clean (0001) facet of Ru, reaction Si(OH)(OtBu)3 → Si(OtBu)3* + OH* (Si(OH)(OtBu)3 = tris(tert-butoxy)(hydroxy)silane), simulation cell cross-section 1.01 nm² by rev-vdW-DF2//r2SCAN+rVV10 (remark: r2SCAN+rVV10 missed its lab check on barriers; a lower path may exist; crowded by its periodic images) => activation energy Ea referenced to the adsorbed state 0.95 eV, transition-state energy relative to the separated reactants -0.44 eV
isolated Ru adatom on Co(0001) whose top layer contains Pt at a fraction of 1/4 by r2SCAN+rVV10 (remark: not checked against measurements; the added element's arrangement is assumed) => minimum activation energy for surface diffusion by hopping 0.552 eV
Ti(NH3)Br3(ads) → Ti(NH3)Br2(ads) + Br(ads) on TiN(100) with mixed N/Ti termination by optB88-vdW//rev-vdW-DF2 (remark: this method puts whole depositions too far uphill) => reaction energy with each species adsorbed separately 0.67 eV
a-Si3N4 with 4.3 NH2/nm² and 4.3 NH/nm², reaction HCOOH → O2CH* + H* (by O-H scission, opening one of the surface's Si-N bonds), simulation cell cross-section 1.16 nm² by rev-vdW-DF2//r2SCAN+rVV10 (remark: not checked against measurements; its edge-sharing tetrahedra may be unusually reactive; one patch of a glass that a learned potential made; the slab has a lower form) => adsorbed-product state energy with respect to the isolated reactants -0.81 eV
gas-phase reaction TiMe3 → TiMe2 + Me by a collision-limit estimate on CCSD(T)//PBE0-D3(BJ) (remark: not checked against measurements) => upper-limit estimate of log10(k∞ / s⁻¹) at T = 200 °C -13.0, upper-limit estimate of log10(k∞ / s⁻¹) at T = 300 °C -7.7, upper-limit estimate of log10(k∞ / s⁻¹) at T = 400 °C -3.9
A15 Nb3Os in Pm-3n, r2SCAN structure by PBEsol + Boltzmann transport with a constant mean free path (remark: the same calculation in r2SCAN missed its lab check) => effective carrier density derived from the magnitude of the averaged Hall coefficient at 295 K 10.4 ×10²² cm⁻³, ratio of Hall mobility to mean free path (in nm) at 295 K 0.558 cm²/Vs
180° DW on (100) in o-HfO2 (Pca21), with the tetragonal pattern reversed and the polar layers in register, strained across the polar axis by 0% along a and +3% along b by LDA on r2SCAN+rVV10 geometries (remark: not checked against measurements) => EDW 301.4 mJ/m², barrier for the whole domain wall to move one step, with oxygen crossing the cation plane 25.6 mJ/m²
amorphous oxide of In and Zn in the atomic ratio 1:3, Zn atom (with a share of the trapped electrons; neighbours O at 1.96, 2.02 and 2.13 Å; nearest metal Zn at 2.54 Å; 1.44 Å from the defect) at an O vacancy (charge 0; the missing O was bonded to 1 In and 3 Zn; nearest metals Zn at 1.4 Å, Zn at 1.8 Å, In at 2.0 Å, Zn at 2.5 Å and Zn at 3.1 Å) by LAK ΔSCF on r2SCAN geometries (remark: not checked against measurements; a learned potential made the glass; the structure isn't a minimum in HSE06) => zinc 2p core-level binding energy minus its mean value in the film without defects -0.04 eV
Ir(111) with adsorbed CH3CNHCH2 by rev-vdW-DF2 => shortest C-Ir distance (adsorbate C, surface Ir) 1.98 Å, longest C–N bond in the adsorbed species 1.46 Å, r(C–C) within the adsorbate 1.50 Å
wurtzite Al0.75Sc0.25N with Ti on 18.8% of the cation sites and compensating vacancies on 6.25% of the cation sites, stress-free, one quasi-random Al24Sc12Ti9N48 cell by r²SCAN => static dielectric constant perpendicular to c at fixed strain 11.25, ε∥(0) for E ∥ c at fixed strain 21.39
interstitial H near the interface of amorphous Al2O3 on amorphous InGaZnO4, 5.2 Å into the amorphous Al2O3 from interface 2, bonded to 1 O at charge +1, bonded to 1 Al at charge -1 by HSE (remark: one site in one model; one charge is only metastable; this method missed its lab check) => defect level (+1/-1) above EV of a-Al2O3 3.43 eV, thermodynamic transition level (+1/-1), energy below the conduction band minimum of amorphous Al2O3 2.01 eV
α-quartz SiO2(0001) with 9.7 geminal silanols per nm², after adsorbing 5.6 HCl per nm², removal of one surface atom as SiCl4(g), 1.44 nm² cell by r2SCAN+rVV10 (remark: not checked against measurements; an upper bound) => removal energy at the easiest site found, with any ligands taken from the surface 3.53 eV
the gas-phase reaction SiCl3CH2CHCH2 → CH2CHCH2 + SiCl3 by rev-vdW-DF2//PBE0-D3(BJ) (remark: not checked against measurements) => molar enthalpy of reaction at 298 K 289.6 kJ mol⁻¹
the reaction SiCl2CH3* → CH3* + SiCl2* on Si-terminated tetragonal MoSi2(112) by rev-vdW-DF2 (remark: this method missed its lab check; only an estimate, as no saddle converged) => reaction barrier measured from the adsorbed reactant 0.98 eV
BrO + O channel of gas-phase BrO2 dissociation by B2GP-PLYP-D3(BJ)//ωB97X-D3(BJ) (remark: not checked against measurements) => bond cleavage energy at 0 K 2.14 eV
bare Cu2O (111) substrate, Cl atom (in Cl3Hf; bonded to Hf, and to Cu of the surface; one of 2 alike) of the adsorbed product of the step HfCl4 → HfCl3* + Cl*, surface coverage 0.81 nm⁻² by r2SCAN ΔSCF on r2SCAN+rVV10 geometries (remark: its lab check passed, but had no case like this; another termination may be more stable; the surface is metastable, as it has a lower form; the product may have lower forms; less sure, as electrons probably drifted into a level that the hole pulls down) => BE(Cl 2p3/2) relative to E_vac of the surface prior to adsorption (single-line experimental calibration) 204.16 eV
solid Y(C9H19N2)(C5Me5)2 (C9H19N2 has SMILES CCC(=NC(C)C)[N-]C(C)C), molecular crystal, space group P21/c, 4 formula units per primitive cell by rev-vdW-DF2 => average Y–N bond length 2.362 Å, average Y–C bond length 2.690 Å, intermolecular d_min(C···H) 2.43 Å, shortest intermolecular C···C distance 3.39 Å, shortest intermolecular H···H distance 2.26 Å
Al-doped HfO2/SiO2 bilayer on the Si(001) substrate, mean line of the regular Si atoms inside the amorphous SiO2 on the channel's lower face in a stack by HSE06 ΔSCF (remark: one small model of the interface; includes this model's interface dipole) => Si 2p core-level binding energy referenced to the VBM of silicon and calibrated against one experimental peak 103.16 eV
gaseous TiCl(OMe)3⁺, doublet, cation of: chlorotrimethoxotitanium by ωB97X-D3(BJ) => Hirshfeld charge of the titanium atom 0.68 e, Hirshfeld charge of the chlorine atom -0.11 e, least positive Hirshfeld partial charge on a methoxide ligand 0.03 e, max q_Hirshfeld(OMe ligand) 0.38 e, Ti Hirshfeld spin population -0.01, Cl Hirshfeld spin population 0.00
SiH2Cl2 on Co/Si-terminated CoSi2(110) by rev-vdW-DF2 (remark: this method missed its lab check; some starts fell apart, so it may be short-lived) => adsorption energy E_ads (negative = bound) -0.43 eV, energy of formation from HCl(g), SiH4(g) and H2(g) -2.02 eV
reaction MoO2(acac)2* → MoO2(CH3C(O)CC(CH3)O)(acac)* + H* on Mo(110) precovered with 11.4 Si per nm², 1.75 nm² cell, acac: acetylacetonate by RPBE//rev-vdW-DF2 (remark: the barrier may be too high, as the path starts above the reactants' lowest state) => reaction barrier measured from the adsorbed reactant 3.37 eV, ETS relative to the gas-phase reactant 1.74 eV
O2 adsorbed on amorphous Al2O3 with 7.2 F per nm², coverage 0.90 per nm², intact by ωB97M-V//r2SCAN+rVV10 (remark: not checked against measurements; one small patch, and a learned potential made the glass; the surface is metastable, as it has a lower form) => adsorption energy (negative if bound) -0.25 eV
O interstitial in amorphous In-Ga-Zn-O (In:Ga:Zn = 4:1:1), at a site where it rests at charge 0 as a peroxide ion, with O bonded to Ga at 1.89 Å, In at 2.26 Å, and O bonded to Zn at 1.98 Å, In at 2.21 Å, Ga at 2.21 Å by HISS (remark: a learned potential made the glass; not checked against measurements, and a related check on crystals missed; a single hole may be bound too weakly; one site in one model; includes a lasting rearrangement of the glass) => effective correlation energy U 0.23 eV
clean (110) facet of W, (cyclopentadienyl)tris(dimethylamido)hafnium adsorbed on a full inhibitor layer of thiophene (bound by thiophene → C4H4S*; 2.7 per nm²), simulation cell cross-section 1.48 nm² by r2SCAN+rVV10 => minimum interatomic distance between Hf of the adsorbed molecule and H of the inhibitor layer 3.17 Å, vertical position of the precursor's Hf atom relative to the topmost non-hydrogen atom of the unperturbed layer, positive above 3.5 Å, net Bader charge on the adsorbed molecule -0.01 e